formula, symmetry, theory, remark, formation enthalpy [eV atom⁻¹], observed
Co2CuAl, P4/mmm, PET-OMat-S (machine-learned potential), -, -0.16, -
MnAl2Sn, P63/mmc, PBEsol, -, 0.01, -
Ga2TeSe2, P1, r2SCAN, -, -0.59, -
Cs2NaSbClF5, I4mm, PBEsol, -, -2.42, -
V7Rh6, R-3m, PBEsol, -, -0.18, -
TaSi4C5, P3m1, HSE06, doubtful: it includes the strain energy of another functional's geometry, -0.13, -
CdGaBiSe, R3m, rSCAN, doubtful: it includes the strain energy of another functional's geometry, -0.36, -
Pb3Sn2S3Te2, R3m, r2SCAN, doubtful: it includes the strain energy of another functional's geometry, -0.47, -
Mo2Pt2Se5Te3, P3m1, HSE06, doubtful: it includes the strain energy of another functional's geometry, -0.26, -
Ba2NiCuAs2, P-6m2, MACE-MPA-0 (machine-learned potential), -, -0.74, -
Cd2Pb2SSe3, P3m1, WC, -, -0.42, -
RhGa2, P4/mmm, MACE-MPA-0 (machine-learned potential), -, -0.51, -
Sr4MgZn3, I4/mmm, AM05, doubtful: it includes the strain energy of another functional's geometry, -0.01, -
CrFeB4, P6/mmm, PBEsol, -, -0.26, -
Zn3STe2, C222, MS2, doubtful: it includes the strain energy of another functional's geometry, -0.35, -
FePd3Au, Cmcm, HSE06, -, -0.28, -
Ag8Tl, I4/mmm, PBEsol, -, 0.03, -
chalcopyrite cadmium germanium arsenide, -, HSE06, doubtful: it includes the strain energy of another functional's geometry, -0.16, formation enthalpy = -64.8 kJ/mol
Rb8SeSTe2, P2/m, PBEsol, -, -1.00, -
Ba4CaTe5, R-3m, HSE06, -, -1.99, -
Sr2Pt3AuSn4, P-4m2, LDA, doubtful: it includes the strain energy of another functional's geometry, -0.72, -
Re3P, I-4, PBEsol, -, -0.09, -
YTaN2O, P2_1/c, r2SCAN, -, -2.26, -
Al2B6N5P3, P3m1, r2SCAN, -, -0.62, -
Sc2Rh4ZnGe, R-3m, MS-B86bl, doubtful: it includes the strain energy of another functional's geometry, -0.89, -
SeS2, P-3m1, PBEsol+D3(BJ), -, 0.04, -
NaBiW2S8, C2/m, PBEsol, -, -0.44, -
Tl2MnNiF7, Imma, PBE+U, -, -2.40, -
SrMg2Au2Sn2, R-3m, rSCAN, doubtful: it includes the strain energy of another functional's geometry, -0.56, -
La2Ir3CuAl4, P-4m2, LDA, doubtful: it includes the strain energy of another functional's geometry, -0.71, -
MgTi2C, R-3m, PBEsol, -, -0.53, -
lithium hexafluoroniobate (LiNbF6), R-3, SevenNet-l3i5 (machine-learned potential), doubtful, -3.13, -